Calculated properties

Compound & System & Theory & Remark & Core-level Ta 4f7/2 binding-energy shift (relative to the substrate's own line) [eV] \\
\hline
bare cubic TaN(100), distorted & surface Ta atom (bonded to 5 N, and to Cl of the adsorbate; 0.5 Å below the adsorbate-free surface's top heavy atom; one of 4 alike) beside reacted GeCl4 (split into Cl2Ge (on Ta) and 2 × Cl (on Ta)), coverage 0.65 per nm² & PBEsol ΔSCF on r²SCAN+rVV10 geometries & its lab check passed, but had no case like this; the thin slab distorts; the surface is metastable, as it has a lower form; the slab is probably too thin, so it may be 0.4 eV off; other products may be lower & -0.01 \\